DFT results

[DFT-r2SCAN] wurtzite ZnO, Co-for-Zn substitution (CoZn), net spin 4 μB at charge +1 and 3 μB at charge 0 (remark: such values missed their lab check): energy of the effective phonon mode at charge +1, 1D configuration coordinate for the +1/0 transition = 53 meV, Franck–Condon shift d_FC in charge state 0, from the geometry of charge state +1 = 0.68 eV, Huang–Rhys factor S for relaxation in charge state 0 from the geometry of charge state +1 = 12, energy of the effective phonon mode at charge 0, 1D configuration coordinate for the +1/0 transition = 51 meV
[DFT-HSE06] cubic GaAs, missing As atom neighboring a H interstitial (v_{As}–H_{i}), net spin 1 μB at charge +1 and 0 μB at charge 0 (remark: one charge is never the lowest (negative U); one vibration describes it poorly; such values missed their lab check): energy of the effective phonon mode at charge +1, 1D configuration coordinate for the +1/0 transition = 9 meV, Huang–Rhys factor S for relaxation in charge state 0 from the geometry of charge state +1 = 52, energy of the effective phonon mode at charge 0, 1D configuration coordinate for the +1/0 transition = 15 meV, emission FWHM at 0 K for electron capture in charge state +1 = 0.11 eV
[DD-r²SCAN] polar orthorhombic HfO2 (space group Pca21, No. 29), Sr-for-Hf substitution (SrHf), net spin 2 μB at charge +2 and 1 μB at charge +1, in a metastable form at charge +1 (remark: the same atoms are lower as another defect; such values missed their lab check): energy of the effective phonon mode at charge +2, 1D configuration coordinate for the +2/+1 transition = 28 meV, Franck–Condon shift d_FC in charge state +1, from the geometry of charge state +2 = 1.45 eV, Huang–Rhys factor S for relaxation in charge state +1 from the geometry of charge state +2 = 43, energy of the effective phonon mode at charge +1, 1D configuration coordinate for the +2/+1 transition = 30 meV, emission FWHM at 0 K for electron capture in charge state +2 = 0.57 eV
[DFT-r2SCAN] c-In2O3, H interstitial neighboring interstitial O (H_{i}–O_{i}), net spin 1 μB at charge +2 and 0 μB at charge +1, in a metastable form at charge +1 (remark: the pair isn't bound at some charges; such values missed their lab check): energy of the effective phonon mode at charge +2, 1D configuration coordinate for the +2/+1 transition = 30 meV, Franck–Condon shift d_FC in charge state +1, from the geometry of charge state +2 = 1.08 eV, Huang–Rhys factor S for relaxation in charge state +1 from the geometry of charge state +2 = 27, energy of the effective phonon mode at charge +1, 1D configuration coordinate for the +2/+1 transition = 36 meV
[DFT-HSE06] rhombohedral LaAlO3 (space group R-3c), vacancy of La, net spin 5 μB at charge +2 and 4 μB at charge +1 (remark: such values missed their lab check): energy of the effective phonon mode at charge +2, 1D configuration coordinate for the +2/+1 transition = 23 meV, Franck–Condon shift d_FC in charge state +1, from the geometry of charge state +2 = 0.98 eV, Huang–Rhys factor S for relaxation in charge state +1 from the geometry of charge state +2 = 29, energy of the effective phonon mode at charge +1, 1D configuration coordinate for the +2/+1 transition = 26 meV, emission FWHM at 0 K for electron capture in charge state +2 = 0.42 eV
[DD-r²SCAN] baddeleyite (ZrO2), Cl-for-O substitution (ClO), on the O site with 3 Zr neighbours at a mean 2.09 Å, net spin 1 μB at charge +2 and 0 μB at charge +1 (remark: one charge is never the lowest (negative U); such values missed their lab check): energy of the effective phonon mode at charge +2, 1D configuration coordinate for the +2/+1 transition = 29 meV, Franck–Condon shift d_FC in charge state +1, from the geometry of charge state +2 = 1.42 eV, Huang–Rhys factor S for relaxation in charge state +1 from the geometry of charge state +2 = 39, energy of the effective phonon mode at charge +1, 1D configuration coordinate for the +2/+1 transition = 32 meV, emission FWHM at 0 K for electron capture in charge state +2 = 0.57 eV
[DFT-r2SCAN] wurtzite AlN (space group P63mc), P on N's site, net spin 0 μB at charge +4 and 1 μB at charge +3 (remark: it has rearranged away from the named sites; the same atoms are lower as another defect; an unsure charge correction; one vibration describes it poorly; one charge would lose its carrier to a band; such values missed their lab check): energy of the effective phonon mode at charge +4, 1D configuration coordinate for the +4/+3 transition = 45 meV, Huang–Rhys factor S for relaxation in charge state +3 from the geometry of charge state +4 = 68, energy of the effective phonon mode at charge +3, 1D configuration coordinate for the +4/+3 transition = 37 meV, emission FWHM at 0 K for electron capture in charge state +4 = 0.56 eV
[DFT-HSE06] tetragonal SrTiO3, missing Ti atom (VTi), net spin 1 μB at charge -3 and 0 μB at charge -4 (remark: one charge is never the lowest (negative U); depends on the cell's size; may include a distortion of the host itself; such values missed their lab check): energy of the effective phonon mode at charge -3, 1D configuration coordinate for the -3/-4 transition = 30 meV, Franck–Condon shift d_FC in charge state -4, from the geometry of charge state -3 = 1.77 eV, Huang–Rhys factor S for relaxation in charge state -4 from the geometry of charge state -3 = 49, energy of the effective phonon mode at charge -4, 1D configuration coordinate for the -3/-4 transition = 32 meV, emission FWHM at 0 K for electron capture in charge state -3 = 0.65 eV
[DD-r²SCAN] β-Ga2O3, Ca-for-Ga substitution neighboring a missing Ga atom (CaGa–VGa), on the Ga site with 4 O neighbours at a mean 1.84 Å and the Ga site with 4 O neighbours at a mean 1.84 Å, net spin 3 μB at charge +3 and 4 μB at charge +2 (remark: it has rearranged away from the named sites; the same atoms are lower as another defect; the spin is unsure; one charge is never the lowest (negative U); one vibration describes it poorly; such values missed their lab check): energy of the effective phonon mode at charge +3, 1D configuration coordinate for the +3/+2 transition = 92 meV, energy of the effective phonon mode at charge +2, 1D configuration coordinate for the +3/+2 transition = 30 meV
[DD-r²SCAN] hexagonal GaN, Ca-for-Ga substitution neighboring a P-for-N substitution (CaGa–PN), net spin 0 μB at charge +1 and 1 μB at charge 0, in a metastable form at charge +1 (remark: it has rearranged away from the named sites; one vibration describes it poorly; such values missed their lab check): energy of the effective phonon mode at charge +1, 1D configuration coordinate for the +1/0 transition = 34 meV, Huang–Rhys factor S for relaxation in charge state 0 from the geometry of charge state +1 = 110, energy of the effective phonon mode at charge 0, 1D configuration coordinate for the +1/0 transition = 26 meV
[DFT-r2SCAN] ordered Hf0.5Zr0.5O2 (space group Pc, No. 7), S-for-O substitution (SO), on the O site with 2 Hf + 1 Zr neighbours at a mean 2.11 Å, net spin 1 μB at charge +3 and 0 μB at charge +2, in a metastable form at charge +3 (remark: one charge is never the lowest (negative U); one charge would lose its carrier to a band; such values missed their lab check): energy of the effective phonon mode at charge +3, 1D configuration coordinate for the +3/+2 transition = 23 meV, Franck–Condon shift d_FC in charge state +2, from the geometry of charge state +3 = 1.00 eV, Huang–Rhys factor S for relaxation in charge state +2 from the geometry of charge state +3 = 28, energy of the effective phonon mode at charge +2, 1D configuration coordinate for the +3/+2 transition = 29 meV, emission FWHM at 0 K for electron capture in charge state +3 = 0.54 eV
[DD-r²SCAN] zircon (ZrSiO4), N-for-O substitution (NO), net spin 1 μB at charge +4 and 2 μB at charge +3 (remark: it has rearranged away from the named sites; the same atoms are lower as another defect; one charge is never the lowest (negative U); one vibration describes it poorly; such values missed their lab check): energy of the effective phonon mode at charge +4, 1D configuration coordinate for the +4/+3 transition = 67 meV, Huang–Rhys factor S for relaxation in charge state +3 from the geometry of charge state +4 = 6.2, energy of the effective phonon mode at charge +3, 1D configuration coordinate for the +4/+3 transition = 59 meV, emission FWHM at 0 K for electron capture in charge state +4 = 0.42 eV
[DFT-HSE06] Si-I, substitutional B neighboring substitutional Ga (BSi–GaSi), net spin 1 μB at charge -1 and 0 μB at charge -2 (remark: the pair isn't bound at some charges; such values missed their lab check): energy of the effective phonon mode at charge -1, 1D configuration coordinate for the -1/-2 transition = 23 meV, Franck–Condon shift d_FC in charge state -2, from the geometry of charge state -1 = 0.20 eV, Huang–Rhys factor S for relaxation in charge state -2 from the geometry of charge state -1 = 5.9, energy of the effective phonon mode at charge -2, 1D configuration coordinate for the -1/-2 transition = 34 meV, emission FWHM at 0 K for electron capture in charge state -1 = 0.20 eV
[DD-r²SCAN] A-type La2O3, Sr-for-La substitution (SrLa), net spin 1 μB at charge 0 and 0 μB at charge -1 (remark: the same atoms are lower as another defect; such values missed their lab check): energy of the effective phonon mode at charge 0, 1D configuration coordinate for the 0/-1 transition = 22 meV, Franck–Condon shift d_FC in charge state -1, from the geometry of charge state 0 = 1.11 eV, Huang–Rhys factor S for relaxation in charge state -1 from the geometry of charge state 0 = 39, energy of the effective phonon mode at charge -1, 1D configuration coordinate for the 0/-1 transition = 23 meV, emission FWHM at 0 K for electron capture in charge state 0 = 0.46 eV